First-principles data

We ran r2SCAN+rVV10 on a surface Ir atom (bonded to 9 Ir, and to O of the adsorbate; 0.1 Å above the adsorbate-free surface's top heavy atom) beside intact adsorbed HCOOH on clean Ir(111) (surface concentration Γ = 0.98 nm⁻²) and found that its length of the shortest iridium–iridium bond is 2.72 Å, its largest bond length d(Ir–Ir) is 2.74 Å and its surface–adsorbate Ir–O bond length is 2.16 Å.